Simulation summary

r2SCAN+rVV10 on rescaled rev-vdW-DF2 geometries run on single Al-for-Si substitution 2.8 Å deep in the Si/Ti-terminated C54-TiSi2(131) slab, cell edges a₀ < b₀ < c₀ (remark: the same calculation in rev-vdW-DF2 missed its lab check on pure metals) finished: Al-for-Si substitution energy vs. solid aluminum and silicon = 0.38 eV, energy of segregation from the corresponding site 4.6 Å deep to this site (negative if favorable) = -0.01 eV
rev-vdW-DF2 run on single O-for-Si substitution 3.0 Å under the mixed Co–Si termination of CoSi(100), structural relaxation displaces oxygen from the site (remark: this method missed its lab check on pure metals; the clean slab may be magnetic) finished: energy to replace one silicon atom with oxygen, using gaseous H2O minus H2 as the source and solid silicon as the sink = 3.35 eV
rev-vdW-DF2 run on substitutional Mg at the Ta site 0.8 Å below the Si-terminated TaSi2(10-12) surface (remark: this method missed its lab check on pure metals) finished: Mg-for-Ta substitution energy vs. solid magnesium and tantalum = 0.90 eV, energy of segregation from the corresponding site 4.2 Å deep to this site (negative if favorable) = -1.86 eV
rev-vdW-DF2 run on substitutional Ti at a site 4.6 Å below the Ru(10-10) surface (remark: this method missed its lab check on pure metals) finished: Ti-for-Ru substitution energy vs. solid titanium and ruthenium = -1.10 eV
RPBE on r2SCAN geometries run on Re on W's site in amorphous WN, mean over sites (remark: not checked against measurements; a learned potential made the glass) finished: substitution energy relative to bulk Re and bulk W = 0.79 eV
rev-vdW-DF2 run on Pd(111) with one top-layer Pd atom replaced by Al (remark: this method missed its lab check on pure metals) finished: Al-for-Pd substitution energy vs. solid aluminum and palladium = -2.70 eV, energy of segregation from the corresponding site 4.5 Å deep to this site (negative if favorable) = 0.15 eV
r2SCAN+rVV10 on rescaled rev-vdW-DF2 geometries run on stepped Rh(211) with one top-plane Rh atom replaced by Zn (remark: the same calculation in rev-vdW-DF2 missed its lab check on pure metals; the slab may have a lower magnetic state) finished: Zn-for-Rh substitution energy vs. solid zinc and rhodium = -1.43 eV, energy of segregation from the corresponding site 4.5 Å deep to this site (negative if favorable) = -1.01 eV
r2SCAN+rVV10 on rescaled rev-vdW-DF2 geometries run on single B-for-Si substitution 2.5 Å under the mixed Ni–Si termination of NiSi(111), axes chosen so that b < a < c (remark: the same calculation in rev-vdW-DF2 missed its lab check on pure metals) finished: substitution energy E_sub with BH3 gas minus 3/2 H2 as the B reservoir and solid Si as the Si reservoir = 0.30 eV, energy of segregation from the corresponding site 4.9 Å deep to this site (negative if favorable) = -0.05 eV
r2SCAN+rVV10 on rescaled rev-vdW-DF2 geometries run on O in place of one Al atom 2.9 Å below the Al-terminated NiAl(100) surface, O relaxes off the site (remark: the same calculation in rev-vdW-DF2 missed its lab check on pure metals; the clean slab may be magnetic; run without spin, though it may be magnetic; metastable, as a structure with a displaced host atom lies lower) finished: energy to replace one aluminum atom with oxygen, using gaseous H2O minus H2 as the source and solid aluminum as the sink = 2.67 eV
BEEF-vdW on rescaled rev-vdW-DF2 geometries run on substitutional Ru at the Nb site 3.3 Å below the Si-terminated NbSi2(10-12) surface (remark: the same calculation in rev-vdW-DF2 missed its lab check on pure metals) finished: Ru-for-Nb substitution energy vs. solid ruthenium and niobium = 0.43 eV, energy of segregation from the corresponding site 4.1 Å deep to this site (negative if favorable) = -0.23 eV
rev-vdW-DF2 run on substitutional Zn at the Al site 5.5 Å below the Al-terminated γ-TiAl(110) surface, hkl relative to the axes of the 4-atom unit cell (remark: this method missed its lab check on pure metals) finished: Zn-for-Al substitution energy vs. solid zinc and aluminum = 0.39 eV
BEEF-vdW on rescaled rev-vdW-DF2 geometries run on carbon incorporated at one lattice site of the silicon plane that terminates the (112) surface of tetragonal WSi2, structural relaxation displaces carbon from the site (remark: the same calculation in rev-vdW-DF2 missed its lab check on pure metals) finished: substitution energy E_subst with CH4 gas minus 2 H2 as the C source and solid Si as the Si sink = 2.85 eV, energy of segregation from the corresponding site 4.4 Å deep to this site (negative if favorable) = -1.79 eV
r2SCAN+rVV10 on rescaled rev-vdW-DF2 geometries run on Cl in place of one Al atom 2.1 Å below the Al/Ru-terminated RuAl(110) surface (remark: the same calculation in rev-vdW-DF2 missed its lab check on pure metals; the slab may have a lower magnetic state) finished: E_sub (Cl from HCl(g) − ½H2(g), Al to Al(s)) = 5.10 eV, energy of segregation from the corresponding site 4.2 Å deep to this site (negative if favorable) = -0.14 eV
BEEF-vdW on rescaled rev-vdW-DF2 geometries run on Si substituting for one Al atom at a depth of 1.1 Å in Al-terminated Al3Ti(110) (remark: the same calculation in rev-vdW-DF2 missed its lab check on pure metals) finished: Si-for-Al substitution energy vs. solid silicon and aluminum = -0.15 eV, energy of segregation from the corresponding site 4.0 Å deep to this site (negative if favorable) = 0.12 eV
RPBE on rescaled rev-vdW-DF2 geometries run on substitutional Ga at a site 4.6 Å below the W(100) surface (remark: the same calculation in rev-vdW-DF2 missed its lab check on pure metals) finished: substitution energy E_sub with GaH3 gas minus 3/2 H2 as the Ga reservoir and solid W as the W reservoir = -0.04 eV
DFT (r2SCAN) run on substitutional Ta on the Ti site in amorphous Ti47N33O20, unweighted average over sites (remark: not checked against measurements; a learned potential made the glass) finished: substitution energy relative to bulk Ta and bulk Ti = 1.36 eV